First-principles data

Task: estimate the PET-MAD-S 1.6 (machine-learned potential) result for tetragonal Ba4GeP in P4/mmm.
Answer: lowest optical phonon at the zone centre (negative if imaginary) 40.13 cm⁻¹

Q: What does rVV10 give for rhombohedral TaSe2 in R-3m?
A: The lowest optical phonon at the zone centre (negative if imaginary) is 136.0 cm⁻¹.